Computed values

With DFT (r2SCAN), we obtain for the La-Y-Ga compound LaY2Ga4 [#71] an energy of formation of -0.78 eV/atom.
Calculations on the lanthanum iron germanide La2FeGe4 [#38] with DFT (r2SCAN) yield an energy of formation of -0.63 eV/atom.
Calculations on C16H12Br2F2S2 [#2] with r2SCAN+rVV10 yield an energy of formation of -0.12 eV/atom.
Calculations on LiMn(CO3)2 [P-1] with r2SCAN+U yield an energy of formation of -1.82 eV/atom.